O-site H (H_O) in an amorphous InGaZnO4 model cooled at 3 K/ps, q = +1, d(H–In) = 1.83 Å, 1.97 Å, d_min(H···O) = 2.67 Å | DFT (r2SCAN) (remark: a learned potential made the glass; this method's wavenumbers just missed their lab check) | maximum harmonic vibrational wavenumber of H 1510 1/cm | QB(H) -0.43 e